First-principles data

| Crystal | Space group | System | Theory | Remark | Result |
|---|---|---|---|---|---|
| CuAgCl2 | P-4m2 | - | GFN1-xTB (tight binding) | doubtful: it relaxed to a cell whose proportions differ from the given one's by over 8% | hole conductivity effective mass (directional harmonic mean) 3.465 m_0; shear modulus (VRH average) 7.86 GPa; Young's modulus E in the Hill approximation 22.43 GPa; elastic stiffness c11 62.99 GPa; elastic stiffness c12 39.86 GPa |
| monoclinic Ag<sub>6</sub>STeI<sub>2</sub> | C2 | -2.25% uniaxial deformation along [001], cell otherwise fixed | DFT (PBE) | - | hole conductivity effective mass (directional harmonic mean) 0.791 m_0; E<sub>strained</sub> − E<sub>unstrained</sub> 2.327 meV atom⁻¹; σ (uniaxial, tension positive) -1.224 GPa |
| PbO | - | sheet, -1.2% uniaxial strain in its plane, at right angles to a shortest lattice vector | DFT (PBE) | - | hole conductivity effective mass (directional harmonic mean) 1.742 m_0; E<sub>strained</sub> − E<sub>unstrained</sub> 0.362 meV atom⁻¹; uniaxial membrane stress (negative in compression) -0.154 N/m |
| olivine dimagnesium silicate | - | at p = 5 GPa | DFT (PBE) | - | hole conductivity effective mass (directional harmonic mean) 2.130 m_0 |
| monoclinic Al<sub>8</sub>P<sub>7</sub>Sb | Cm | - | PBE+D3(BJ) | - | hole conductivity effective mass (directional harmonic mean) 0.329 m_0 |
| monoclinic Pb<sub>2</sub>CdMgO<sub>4</sub> | Pm | applied [001]–[010] shear of +5.4% | DFT (PBE) | doubtful | hole conductivity effective mass (directional harmonic mean) 2.707 m_0 |
| monoclinic Ga<sub>2</sub>ScYO<sub>6</sub> | P2<sub>1</sub>/c | -1% equibiaxial strain in (001) | DFT (PBEsol) | - | hole conductivity effective mass (directional harmonic mean) 1.162 m_0; E<sub>strained</sub> − E<sub>unstrained</sub> 2.180 meV atom⁻¹; direction-averaged in-plane stress σ<sub>ip</sub> (positive for tension) -2.733 GPa |
| tetragonal SnZrPb<sub>2</sub>O<sub>6</sub> | I4mm | in the unit cell of Pb<sub>2</sub>ZrTiO<sub>6</sub> | LAK | - | hole conductivity effective mass (directional harmonic mean) 0.685 m_0 |
| monoclinic cuprous tetrachloroaluminate (CuAlCl<sub>4</sub>) | P2/m | +1.2% uniaxial strain parallel to [100] | DFT-LDA | doubtful | hole conductivity effective mass (directional harmonic mean) 4.430 m_0 |
| tetragonal ZrHfSi<sub>2</sub>O<sub>8</sub> | I-4 | -1% uniaxial strain parallel to [001] | DFT (PBEsol) | doubtful | hole conductivity effective mass (directional harmonic mean) 1.429 m_0 |
| trigonal Al<sub>2</sub>GaInN<sub>4</sub> | P3m1 | - | DFT (PBEsol) | - | hole conductivity effective mass (directional harmonic mean) 0.625 m_0 |
| CdZn3Te4 | P3m1 | - | DFT-LDA | - | hole conductivity effective mass (directional harmonic mean) 0.205 m_0 |
| Ca2ZrSnO6 | Amm2 | - | DFT (PBE) | doubtful | hole conductivity effective mass (directional harmonic mean) 1.652 m_0 |
| tetragonal Ru<sub>2</sub>Ge<sub>3</sub> | - | +0.75% equibiaxial strain in (001) | DFT (r2SCAN) | - | hole conductivity effective mass (directional harmonic mean) 0.281 m_0; E<sub>strained</sub> − E<sub>unstrained</sub> 1.682 meV atom⁻¹; direction-averaged in-plane stress σ<sub>ip</sub> (positive for tension) 2.488 GPa |
| tetragonal Al<sub>4</sub>P<sub>3</sub>As | I-42m | +0.5% equibiaxial strain in (001) | rSCAN | - | hole conductivity effective mass (directional harmonic mean) 0.390 m_0; E<sub>strained</sub> − E<sub>unstrained</sub> 0.419 meV atom⁻¹; direction-averaged in-plane stress σ<sub>ip</sub> (positive for tension) 0.664 GPa |
| monoclinic InSc<sub>6</sub>YN<sub>8</sub> | C2/m | -1.5% equibiaxial strain in (001) | DFT (PBEsol) | doubtful: the gap is so narrow that the bands may be inverted | hole conductivity effective mass (directional harmonic mean) 0.388 m_0 |